DFT results

According to LC-ωPBE, Ba2ZnWO6 in Fm-3m (structure from r2SCAN relaxation) has a calculated minimum direct band gap of 10.03 eV.